DFT results

Zr3CuGa3 in C2/m; r2SCAN; plasma energy 2.47 eV; rms Fermi velocity ⟨v_F²⟩^(1/2) 2.90 ×10⁵ m/s; product of resistivity and mean free path 25.9 ×10⁻¹⁶ Ω m²; smallest intraband plasma frequency 2.28 eV; maximum plasma frequency 2.69 eV; figure of merit ρλ along the optimal transport axis 21.9 ×10⁻¹⁶ Ω m²
Sc2BiSb in P63/mmc; r²SCAN+rVV10; plasma energy 2.41 eV; rms Fermi velocity ⟨v_F²⟩^(1/2) 5.70 ×10⁵ m/s; product of resistivity and mean free path 50.6 ×10⁻¹⁶ Ω m²; smallest intraband plasma frequency 2.18 eV; maximum plasma frequency 2.52 eV; figure of merit ρλ along the optimal transport axis 45.9 ×10⁻¹⁶ Ω m²